Calculated properties

| formula | symmetry | case | functional | remark | local magnetic moment on the solute atom [μB] | change in total magnetic moment due to the defect [μB] | slope of the defect formation energy versus biaxial strain in the (001) plane (tensile positive) [meV/%] | dE_f/dε (uniaxial stress ∥ [100], tensile ε > 0) [meV/%] |
|---|---|---|---|---|---|---|---|---|
| rock-salt TaC | Fm-3m | Co on Ta's site | r2SCAN | not checked against measurements | 1.9 | 2.3 | 64 | 27 |